DFT results

Li2Br3 [R-3c] by AM05 -> density of states within about 0.2 eV of the Fermi level 1.048 states/eV per atom
WMoN2 [Pmm2], +1.5% uniaxial strain along [100] by r²SCAN -> density of states within about 0.2 eV of the Fermi level 0.518 states/eV per atom, mean Fermi velocity 5.534 10⁵ m/s, energy relative to the unstrained cell 3.624 meV/atom, uniaxial stress, positive in tension 7.725 GPa
ReSTe [R3m], 2 GPa by rSCAN -> density of states within about 0.2 eV of the Fermi level 0.694 states/eV per atom, mean Fermi velocity 3.485 10⁵ m/s
P2OSe2 [P4/nmm], with the lattice vectors of As2OSe2 by LDA (remark: doubtful) -> density of states within about 0.2 eV of the Fermi level 0.092 states/eV per atom